Simulation summary

formula	system	theory	remark	lower limit of log10 of the uptake rate on Ru(0001) over that on fluorinated Si3N4 (250 °C)	lower limit of log10 of the uptake rate on Ru(0001) over that on fluorinated Si3N4 (350 °C)	upper limit of log10 of the uptake rate on Ru(0001) over that on fluorinated Si3N4 (250 °C)	upper limit of log10 of the uptake rate on Ru(0001) over that on fluorinated Si3N4 (350 °C)
bare Ru(0001) versus amorphous Si3N4 with 4.3 F and 4.3 NH per nm²	initial uptake of tricarbonyl(trimethylenemethane)ruthenium after the inhibitor aniline (100 Pa; a layer with a one-molecule gap in each cell wherever it stays), 10 Pa precursor partial pressure	transition-state theory on optB88-vdW//r2SCAN+rVV10 (no better than guessing on published processes)	r2SCAN+rVV10 missed its lab check on sticking probabilities; first steps on ideal surfaces, not a film's selectivity; one patch of a glass that a learned potential made; the limits are for a further step that takes 1 s or no time; the slab has a lower form; this approach missed its lab check on selectivity; uptake on Ru(0001) may be too high; uptake on fluorinated Si3N4 may be too low	10.9	9.9	13.4	12.7